Computed values

rutile tin dioxide (space group P4<sub>2</sub>/mnm, tetragonal), Mg<sub>Sn</sub>, most stable geometry for each charge state by HSEsol (remark: the supercell may bias an open shell's anisotropy; not checked against measurements) → strain derivative of the defect formation energy, dE_f/dε, for biaxial tension in the (001) plane, q = -1, E<sub>F</sub> at the VBM -54 meV/%, strain derivative of the defect formation energy under uniaxial tension along [100], charge state -1, Fermi level at the VBM -11 meV/%
hexagonal La2O3 (space group P-3m1), Co on La's site, in its lowest form at each charge by DFT (r2SCAN) (remark: the supercell may bias an open shell's anisotropy; not checked against measurements) → strain derivative of the defect formation energy, dE_f/dε, for biaxial tension in the (001) plane, q = -2, E<sub>F</sub> at the VBM -133 meV/%, strain derivative of the defect formation energy for uniaxial stress along [100] (tensile strain positive), charge state -2, E<sub>F</sub> at the VBM, minimum over defect orientations -30 meV/%, max. dE_f/dε over orientations (uniaxial stress ∥ [100], tensile ε > 0, q = -2, E<sub>F</sub> = E<sub>VBM</sub>) -20 meV/%
beta-Si3N4 (space group P63/m), interstitial Rh, in its lowest form at each charge by DFT (r2SCAN) (remark: the supercell may bias an open shell's anisotropy; not checked against measurements) → strain derivative of the formation energy in charge state 0 under tensile biaxial strain in the (001) plane -56 meV/%, dE_f/dε for uniaxial stress ∥ [100] (ε > 0 in tension, q = 0, min. over orientations) -49 meV/%, strain sensitivity of the defect formation energy under [100] uniaxial tensile stress, signed maximum over orientations (q = 0) 18 meV/%
α-aluminum oxide (space group R-3c, rhombohedral), H<sub>i</sub>–V<sub>Al</sub> pair, most stable geometry for each charge state by DD-r2SCAN (remark: the spin is unsure; the supercell may bias an open shell's anisotropy; not checked against measurements) → strain derivative of the formation energy in charge state 0 under tensile biaxial strain in the (001) plane -52 meV/%, dE_f/dε for uniaxial stress ∥ [100] (ε > 0 in tension, q = 0, min. over orientations) -34 meV/%, strain sensitivity of the defect formation energy under [100] uniaxial tensile stress, signed maximum over orientations (q = 0) 0 meV/%
hafnia (space group Pca2<sub>1</sub>, orthorhombic), Ti<sub>Hf</sub>–F<sub>O</sub> pair, most stable geometry for each charge state by DFT (r2SCAN) (remark: the supercell may bias an open shell's anisotropy; not checked against measurements) → strain derivative of the formation energy in charge state 0 under tensile biaxial strain in the (001) plane 39 meV/%, strain derivative of the defect formation energy under uniaxial tension along [100], charge state 0 15 meV/%
periclase (magnesium oxide), V<sub>Mg</sub>–V<sub>Mg</sub> pair, most stable geometry for each charge state by DD-r2SCAN (remark: the pair may not be bound; the supercell may bias an open shell's anisotropy; not checked against measurements) → min. slope of formation energy vs. (001) biaxial tensile strain across orientational variants of the defect, q = -3, E<sub>F</sub> = VBM -171 meV/%, maximum dE_f/dε over defect orientations for biaxial tensile strain in the (001) plane, q = -3, E<sub>F</sub> at the VBM -155 meV/%, strain derivative of the defect formation energy for uniaxial stress along [110] (tensile strain positive), charge state -3, E<sub>F</sub> at the VBM, minimum over defect orientations -94 meV/%, max. dE_f/dε over orientations (uniaxial stress ∥ [110], tensile ε > 0, q = -3, E<sub>F</sub> = E<sub>VBM</sub>) -52 meV/%
low quartz (silica), F<sub>i</sub>–C<sub>O</sub> pair, most stable geometry for each charge state by DFT (r2SCAN) (remark: the supercell may bias an open shell's anisotropy; not checked against measurements) → strain derivative of the formation energy in charge state 0 under tensile biaxial strain in the (001) plane -87 meV/%, dE_f/dε for uniaxial stress ∥ [100] (ε > 0 in tension, q = 0, min. over orientations) -62 meV/%, strain sensitivity of the defect formation energy under [100] uniaxial tensile stress, signed maximum over orientations (q = 0) -14 meV/%
bixbyite indium(III) oxide, Mn<sub>In</sub>, most stable geometry for each charge state by hybrid DFT (HSE06) (remark: the supercell may bias an open shell's anisotropy; not checked against measurements) → strain derivative of the defect formation energy, dE_f/dε, for biaxial tension in the (001) plane, q = +1, E<sub>F</sub> at the VBM 117 meV/%, strain derivative of the defect formation energy for uniaxial stress along [110] (tensile strain positive), charge state +1, E<sub>F</sub> at the VBM, minimum over defect orientations 23 meV/%, max. dE_f/dε over orientations (uniaxial stress ∥ [110], tensile ε > 0, q = +1, E<sub>F</sub> = E<sub>VBM</sub>) 56 meV/%